Simulation summary

## triclinic CuClI (No. 2)
PBEsol+D3(BJ) results
remark: doubtful: it includes the strain energy of another functional's geometry
ΔHf: -0.49 eV atom⁻¹

## trigonal TaCrN (No. 157)
GGA-PBEsol results
ΔHf: -0.70 eV atom⁻¹

## monoclinic TiRuO3 (No. 11)
GGA-PBEsol results
ΔHf: -1.89 eV atom⁻¹

## tetragonal LaAg2SnGe (No. 107)
PET-OMAD-S (machine-learned potential) results
ΔHf: -0.48 eV atom⁻¹